Simulation summary

Crystal & Symmetry & System & Functional & Remark & Result \\
\hline
YGaI$_4$ & C2/m & 2D slab, 2-layer & TASK & - & electron affinity 3.17 eV \\
RhNi3Al4 & P4/mmm & (110) surface, 4.1 Å film & HSEsol & doubtful: it includes the strain energy of another functional's geometry & surface energy 2.07 J/m² \\
Mg$_2$Y$_3$Au$_2$AgIn (110) surface & Amm2 & film 7.7 angstroms in thickness & r2SCAN+D3(BJ)-ATM+SOC & doubtful: it includes the strain energy of another functional's geometry & surface energy 1.41 J/m² \\
AgZn$_4$ & I4/mmm & - & PET-OMat-S (machine-learned potential) & - & lowest optical phonon at the zone centre (negative if imaginary) 53.85 cm⁻¹ \\
Hf$_2$V$_2$C$_3$N & Pmmm & - & rev-vdW-DF2 & - & density of states within about 0.4 eV of the Fermi level 0.538 states/eV per atom \\
delafossite AgAlO2 & R-3m & - & r2SCAN & - & median energy of the optical transitions 5.380 eV \\
VMo4 & C2/m & - & LDA & - & density of states within about 0.2 eV of the Fermi level 0.549 states/eV per atom \\
Sc$_6$RuTeSe & P$\bar{6}$ & - & WC & - & density of states within about 0.4 eV of the Fermi level 0.999 states/eV per atom \\
In$_3$GaSe$_4$ & Pm & - & LDA & doubtful: the gap is so narrow that the bands may be inverted & mean electron effective mass 0.06 electron masses \\
ZrInSb2 & Amm2 & Ti substituting for Zr, 1 in 6 & LDA & - & density of states within about 0.4 eV of the Fermi level 0.398 states/eV per atom \\
Zn2Ga2Al3 & C2/m & - & HSE06 & - & calculated band gap 0.00 eV \\
YScPd (001) surface & Pnma & film 8.3 angstroms in thickness & r2SCAN & - & surface energy 1.23 J/m² \\
Pd$_2$In (001) surface & Pnma & film 8.2 angstroms in thickness & PBEsol & - & density of states within about 0.2 eV of the Fermi level 0.394 states/eV per atom \\
CdHgTe$_2$ (001) surface & Pnma & film 6.0 angstroms in thickness & r2SCAN & - & calculated smallest direct gap 0.747 eV \\
1T-TiSe2 & P-3m1 & - & r2SCAN & - & density of states within about 0.4 eV of the Fermi level 0.290 states/eV per atom \\
HfTi$_3$Cu$_2$ (110) surface & P4mm & film 6.3 angstroms in thickness & r2SCAN & - & work function 3.97 eV \\
YScAs (001) surface & P4/nmm & film 15.5 angstroms in thickness & r2SCAN+SOC & - & surface energy 1.00 J/m² \\
Si8C7Ge & Amm2 & B substituting for C (site 1 of 4), 1 in 14 & HSE06 & - & calculated widest gap near the Fermi level 0.223 eV; calculated gap between filled and empty levels 0.000 eV \\
Ti$_2$CoGa (110) surface & P4/mmm & film 7.8 angstroms in thickness & HSE06 & doubtful: it includes the strain energy of another functional's geometry & surface energy 1.81 J/m² \\
TiTa2C2 & C2/c & - & PET-OMAD-S (machine-learned potential) & without LO-TO splitting & highest zone-center phonon frequency 734 cm⁻¹ \\
RuZn$_6$ & Fm$\bar{3}$m & - & r2SCAN & - & lattice constant a 7.469 Å; density 7.864 g/cm³; mean distance to the nearest neighbour 2.641 Å; mean distance from Zn to its 10 nearest neighbours 2.641 Å \\
InMnTiS$_3$ & Cmcm & Mn$_{Ti}$[0], 36-site supercell, all Δμ = 0 relative to the elemental phases & r2SCAN & not the ground state; doubtful & formation energy 1.90 eV \\
NiAlNO (101) surface & P4/nmm & film 15.6 angstroms in thickness & HSE12s & doubtful: it includes the strain energy of another functional's geometry & surface energy 0.54 J/m² \\
Na$_2$LiMoO$_3$F$_3$ & R3 & - & PBEsol & - & shear modulus (Hill average) 25.16 GPa; Young's modulus (Hill average) 64.87 GPa; elastic constant C11 89.27 GPa; elastic constant C12 33.41 GPa; elastic constant C13 32.77 GPa; elastic constant C33 84.85 GPa \\